DD-RSH-CAM gives Nb on Al's site in wurtzite AlN (space group P63mc) a highest stable charge of 2 e. hybrid DFT (HSE06) predicts that BaMg2Si2 (space group I4/mmm, tetragonal) (r²SCAN geometry) has a product ρλ of resistivity and mean free path (constant mean free path, along a) of 66.3 ×10⁻¹⁶ Ω m², a product ρλ of resistivity and mean free path (constant mean free path, along c) of 94.1 ×10⁻¹⁶ Ω m² and a product ρλ of resistivity and mean free path (constant mean free path, from the conductivity's mean over directions) of 73.5 ×10⁻¹⁶ Ω m². DFT (r2SCAN) gives interstitial C in diamond cubic Si (space group Fd-3m) (charge +1, C2v symmetry, atom: the defect's C, with 3 Si as neighbours) a single-atom (Einstein) wavenumber (stiffest axis, with all other atoms held) of 777 cm-1, a single-atom (Einstein) wavenumber (middle axis, with all other atoms held) of 762 cm-1 and a single-atom (Einstein) wavenumber (softest axis, with all other atoms held) of 295 cm-1. ωB97X-D3(BJ) predicts that gaseous Zr(MeCp)(OMe) (name: methoxo(methylcyclopentadienyl)zirconium) has a zero-point energy of 4.166 eV. DFT-PBEsol predicts that B1-phase AlN with Sc occupying 16.7% of cation sites (zero stress, one Al40Sc8N48 special quasirandom structure (SQS)) (remark: the same calculation in r2SCAN+rVV10 missed its lab check) has an energy relative to the wurtzite phase of 92.1 meV per formula unit. B2GP-PLYP-D3(BJ)//ωB97X-D3(BJ) gives the reaction CHF2OCH3(g) + e⁻ → CH3OCF2⁺(g) + H⁻(g) + e⁻ (parent molecule: difluoromethyl methyl ether) (remark: not checked against measurements) a thermochemical threshold energy at 0 K of 11.00 eV. ωB97M-V/C-PCM//B3LYP-D4 with no outer waters predicts that the aqueous equilibrium [CrCl2(H2O)4]⁺ + Cl⁻ ⇌ [CrCl3(H2O)3] + H2O (remark: the same calculation in ωB97M-V/SMD missed its lab check) has a log10 of the binding constant at 25 °C of 6.9. DD-PBE0 on HSE06 geometries gives the Ge_Al–V_Al center in sapphire (Al2O3) (charge +1, spin 3/2, about C3 symmetry, nucleus: Al with 6 O at 1.85 to 1.97 Å, 4.0 Å from the atom with the most spin, mean of 3 alike) (remark: a state with opposed spins is lower; the ground state is unsure; the isotropic part lacks core polarization) an isotropic ²⁷Al hyperfine coupling a of 1.57 MHz and an axial ²⁷Al hyperfine coupling b (A∥ = a + 2b) of 0.61 MHz. r2SCAN on HSE06 geometries predicts that Cu_Zr in monoclinic ZrO2 (charge 0, spin 1/2, about C1 symmetry, nucleus: Zr with 7 O at 2.04 to 2.27 Å, 4.74 Å from the atom with the most spin) (remark: hardly checked against measurements for such a metal; the isotropic part is numerically unsure by about 3 MHz; the isotropic part lacks core polarization; in a test radical the isotropic part was over 25% off the all-electron value) has an isotropic ⁹¹Zr hyperfine coupling a of -3.24 MHz. r2SCAN-D4//ωB97X-D3(BJ) predicts that the gas-phase dissociative ionization e⁻ + AuMe(PMe3) → Au(PMe3) + CH3⁺ + 2 e⁻ (remark: not checked against measurements) has a thermochemical threshold energy at 0 K of 13.20 eV. r2SCAN+rVV10 predicts that a cluster of 3 Cu atoms on the bare GaAs(110) surface (lowest-energy flat-lying configuration) has a shortest Cu-Cu distance within the cluster of 2.44 Å, a shortest distance to a surface Ga atom of 2.40 Å, a net Bader charge on the cluster of 0.33 e, a net Hirshfeld spin moment on the cluster of 0.4 μB and an adhesion energy against the free cluster frozen in this shape (positive if bound) of 5.55 eV. transition-state theory on rev-vdW-DF2//r2SCAN+rVV10 predicts that the reaction HfCl4 → HfCl3* + Cl* at a full inhibitor layer of thiophene (bound by thiophene → C4H4S*; 2.7 per nm²), less one molecule per cell, on bare W(110) surface (1.48 nm² supercell, gas pressure 10 Pa) (remark: not checked against measurements; an unconfirmed saddle; with estimated vibrations) has a Arrhenius activation energy of the reaction from the adsorbed state (250 °C) of 0.75 eV, a log10 of the rate constant of the reaction from the adsorbed state in s⁻¹ (250 °C) of 5.9, a log10 of the reverse rate constant in s⁻¹ (250 °C) of 9.9 and a log10 of the forward rate per site in s⁻¹, ignoring the reverse reaction (250 °C) of 4.1. r2SCAN+rVV10//rev-vdW-DF2 predicts that SiH adlayer on the Ru(0001) surface (lateral cell area: 1.02 nm²) has a mean formation energy per adsorbate (1.0 per nm², against SiH4(g) and H2(g)) of -1.77 eV, a mean formation energy per adsorbate (5.9 per nm², against SiH4(g) and H2(g)) of -1.97 eV, a mean formation energy per adsorbate (7.9 per nm², against SiH4(g) and H2(g)) of -1.93 eV, a mean formation energy per adsorbate (9.8 per nm², against SiH4(g) and H2(g)) of -1.89 eV, a mean formation energy per adsorbate (11.8 per nm², against SiH4(g) and H2(g)) of -1.78 eV and a mean formation energy per adsorbate (13.8 per nm², against SiH4(g) and H2(g)) of -1.50 eV. DFT (r2SCAN) gives an O atom (bonded to 1 In, 1 Ga and 1 Zn; 3.45 Å from the defect) at an O vacancy (charge 0; the missing O was bonded to 2 In, 1 Ga and 1 Zn; nearest metals In at 1.8 Å, In at 1.9 Å, Ga at 2.2 Å, Zn at 2.5 Å and Ga at 3.6 Å) in a-In–Ga–Zn–O with cation ratio In:Ga:Zn = 1:3:2 (remark: not checked against measurements; a learned potential made the glass; with the core hole its sign may differ) an initial-state O 1s binding-energy shift (relative to its element's mean in the defect-free film) of -0.51 eV and an initial-state O 1s binding-energy shift (relative to the same atom without the defect) of -0.26 eV. DFT-PBEsol predicts that MgCu4In (space group F-43m, cubic) (r²SCAN geometry) has a mean Fermi velocity of 7.94 ×10⁵ m/s. LAK on r2SCAN geometries predicts that an O atom (neighbours Ga at 1.82 Å (which has 3 O), Ga at 1.89 Å (4 O), In at 2.22 Å (5 O); 2.98 Å from the defect) at an O vacancy (charge +2; the missing O was bonded to 1 Ga and 2 Zn; nearest metals Ga at 2.5 Å, Zn at 2.8 Å, Zn at 2.9 Å, In at 3.0 Å and Ga at 3.7 Å) in amorphous InGaZnO4 of low density (4.75 g/cm³) (remark: such values missed their lab check; a learned potential made the glass) has a quadrupole coupling C_Q of ¹⁷O of 4.96 MHz and a field-gradient asymmetry η of 0.29. a collision-limit estimate on ωB97M(2)//PBE0-D3(BJ) predicts that the gas-phase reaction B(vinyl)3 → B(vinyl)2 + vinyl (remark: not checked against measurements) has a log10 of an upper bound on the high-pressure rate constant in s⁻¹ (200 °C) of -31.2, a log10 of an upper bound on the high-pressure rate constant in s⁻¹ (300 °C) of -22.2 and a log10 of an upper bound on the high-pressure rate constant in s⁻¹ (400 °C) of -15.9. transition-state theory on r2SCAN+rVV10 with PBEsol's prefactor gives one adsorbed Rh atom at an A-type step (square microfacet) of Rh(111) with an alternating Rh–Co step edge (remark: this method missed its lab check on barriers; the added element's arrangement is assumed) a rate per path of hopping on the terrace (25 °C) of 2e+10 s⁻¹ and a rate per path of hopping on the terrace (100 °C) of 5.1e+10 s⁻¹. r2SCAN+rVV10 predicts that wurtzite AlN with Lu on 4.17% of the cation sites (stress-free, one quasi-random Al46Lu2N48 cell, single domain) (remark: not checked against measurements) has a piezoelectric constant e33 of 1.58 C/m², a piezoelectric constant e31 of -0.62 C/m², a piezoelectric constant e15 of -0.32 C/m² and a piezoelectric constant e31,f of a clamped film of -1.11 C/m². LDA on rescaled PBEsol geometries gives the B step (close-packed, with a triangular microfacet) on the (111) surface of CoSi2 (fluorite structure, unreconstructed, terrace ending in a whole Si-Co-Si layer, one layer high, from the vicinal (553) surface with terraces 14.1 Å wide, lowest-energy edge termination in PBEsol at midway chemical potentials, whose least coordinated atom is Co with 6 neighbours, stoichiometric) (remark: the same calculation in r2SCAN+rVV10 missed its lab check) a step formation energy per period of 688 meV and a step formation energy per length of 184.0 meV/Å. r2SCAN + spin-orbit coupling + Boltzmann transport with a constant mean free path predicts that 1T-NiTe2 (space group P-3m1) (r2SCAN structure) (remark: the same calculation in r2SCAN missed its lab check; without dispersion, so weakly bound layers or chains may lie too far apart; a component's sign depends on the scattering that is assumed) has an ordinary weak-field Hall coefficient at 295 K (negative if electron-like) (field along a) of -3.23 ×10⁻¹⁰ m³/C, an ordinary weak-field Hall coefficient at 295 K (negative if electron-like) (field along c) of -2.43 ×10⁻¹⁰ m³/C and an ordinary weak-field Hall coefficient at 295 K (negative if electron-like) (averaged over directions) of -2.96 ×10⁻¹⁰ m³/C. rev-vdW-DF2 predicts that an α-In2Se3 bilayer with outward-facing fourfold-coordinated sides along the AbBcA BaCcB → AbBcA CbAaC sliding path (-1% in-plane biaxial strain, sites labeled bottom to top, uppercase for anions and lowercase for cations) (remark: the same calculation in r2SCAN+rVV10 missed its lab check; a layer's own planes slip at some shifts, so it may keep its form only by symmetry; sensitive to the choice of valence shells) has a width of a shear domain wall (Frenkel-Kontorova model) of 3.30 nm. HSE06 on r2SCAN+rVV10 geometries gives wurtzite Al0.67Sc0.33N with 16.7% B on the cation sublattice ((0001) growth plane, +1% biaxial strain, disorder represented by a single quasi-random Al24Sc16B8N48 supercell) (remark: this method missed its lab check) a calculated band gap (counting any defect levels) of 3.19 eV. ωB97X-D3(BJ) predicts that gaseous AlH2Et⁺ (doublet, cation of: ethyldihydridoaluminium) has a Hirshfeld charge on the Al atom of 0.74 e, a Hirshfeld charge on each lone H on the central Al of -0.08 e, a Hirshfeld charge on the ethyl ligand of 0.43 e, a Hirshfeld spin population on the Al atom of 0.17, a Hirshfeld spin population on each lone H on the central Al of 0.03 and a Hirshfeld spin population on the ethyl ligand of 0.77. r2SCAN+rVV10 predicts that the Ruddlesden–Popper (RP) compound Sr5Ti4O13 (stress-free, space group Ccce) (remark: not checked against measurements) has a mean bond length of Sr of 2.712 Å, a shortest bond of Sr of 2.474 Å, an effective coordination number of Sr of 10.6, a largest displacement of Sr from its ideal site of 0.02 Å, a mean bond length of Ti of 1.951 Å and a shortest bond of Ti of 1.945 Å. DFT (r2SCAN) gives the Si adatom on the mixed Ca/Si-terminated CaSi(001) surface (CrB structure) (bulk-truncated surface) (remark: not checked against measurements; uses lower magnetic states in which it wasn't relaxed; this ideal face wouldn't be stable in equilibrium) a Vineyard attempt frequency (along [100]) of 3.7 THz and a magnitude of the saddle's imaginary frequency (along [100]) of 1.1 THz. DFT (r2SCAN) gives Si_Zn-H complex near the a-HfO2/a-InGaZn4O7 interface (d_int = 2.3 Å (in a-InGaZn4O7, from interface #1)) (remark: one site in one model; not checked against measurements) a binding energy (positive if bound) relative to interstitial H 5.8 Å into the amorphous InGaZn4O7 (Fermi level at the VBM of amorphous InGaZn4O7) of 0.08 eV, a binding energy (positive if bound) relative to interstitial H 5.8 Å into the amorphous InGaZn4O7 (Fermi level at mid-gap of amorphous InGaZn4O7) of 0.08 eV and a binding energy (positive if bound) relative to interstitial H 5.8 Å into the amorphous InGaZn4O7 (Fermi level at the CBM of amorphous InGaZn4O7) of 0.08 eV. DFT (LDA) predicts that a 3-layer stack of MoSi2N4 in AbBcBbA BaAcAaB AbBcBbA stacking (sites lettered from the bottom, anions in capitals) (remark: not checked against measurements; the LDA lacks long-range dispersion) has an interlayer binding energy (per interface) of 11.93 meV/Å². HSE06-D3(BJ)//r2SCAN+rVV10 predicts that the reaction O-H* + SiMe3(NMe2) → O-SiMe3* + HNMe2 (first ligand exchange) on dried amorphous SiO2, with strained, exposed Si and 1.4 free OH per nm² (lateral cell area of 1.45 nm²) (remark: r2SCAN+rVV10 missed its lab check on barriers; one patch of a glass that a learned potential made) has a transition-state energy (relative to the separated reactants) of -0.46 eV and a reverse barrier (from the adsorbed products) of 1.14 eV. optB88-vdW//rev-vdW-DF2 gives *CH3CN → *CH3C + *N on the Al/Ni-terminated NiAl(110) facet (remark: the same calculation in rev-vdW-DF2 missed its lab check) an activation barrier from the adsorbed reactant of 1.47 eV and an energy of the transition state relative to the gas-phase reactant of 0.40 eV. HISS predicts that a C dangling bond back-bonded to three Si atoms near the interface of SiO2 on the polar faces of 4H-SiC (model 2) (0.8 Å into the 4H-SiC from interface 2, the C face, (000-1), of 4H-SiC against SiO2, total charge 0, reaction: C• + H2 → C-H + H) (remark: one path at one site in one model; the same calculation in HSE06 missed its lab check) has an energy of the initial state relative to the neutral dangling bond alone and H2 in the gas of -0.01 eV, an energy of the transition state relative to the neutral dangling bond alone and H2 in the gas of 0.94 eV, an energy of the final state relative to the neutral dangling bond alone and H2 in the gas of 0.12 eV and a reaction energy from separated reactants to separated products of 0.12 eV. r2SCAN + Boltzmann transport with a constant mean free path gives rock-salt LuTe (space group Fm-3m) (r2SCAN structure) (remark: this method missed its lab check; without dispersion, so weakly bound layers or chains may lie too far apart; the lattice has imaginary phonons at 295 K in one or more functionals) an ordinary weak-field Hall coefficient at 295 K (negative if electron-like) of -2.69 ×10⁻¹⁰ m³/C.